Calculated properties

A surface Ti atom (bonded to 3 N, and to O and C of the adsorbate; 0.8 Å above the adsorbate-free surface's top heavy atom) beside intact adsorbed hexafluoroacetylacetone (enol) on fully NH-covered TiN(111), with NH on the N sites that continue the bulk lattice (coverage 1.08 per nm²) was studied in PBEsol ΔSCF on r2SCAN+rVV10 geometries (remark: its lab check passed, but had no case like this; an idealized termination; a bond of the surface opens), where its Ti 2p3/2 BE shift from the substrate signal equals 0.42 eV. A Ti atom (in C7H11NTi; bonded to N and 5 C, and to 2 O of the surface) of the adsorbed product of the step O-H* + O-Ti(C5H5)(NMe2)2* → (O)2Ti(C5H5)(NMe2)* + HNMe2 (earlier: TiCp(NMe2)3 binds at O-H and loses NMe2 as HNMe2) on hydroxylated anatase TiO2(001), with 4.7 terminal OH per nm² (coverage 0.78 per nm²) was studied in r2SCAN ΔSCF on r2SCAN+rVV10 geometries (remark: its lab check passed, but had no case like this; the real surface's full reconstruction is left out; the product may have lower forms; less sure for a transition metal in a compound), where its Ti 2p3/2 BE shift from the substrate signal equals -1.59 eV, its Ti 2p3/2 CLS in the initial-state approximation, relative to the substrate peak equals -1.65 eV and its final-state term of ΔE_B(Ti 2p3/2) relative to the substrate peak equals 0.06 eV.